Computed values

- NOClF<sub>4</sub> (I4cm, No. 108): r2SCAN50 theoretical smallest direct gap 7.591 eV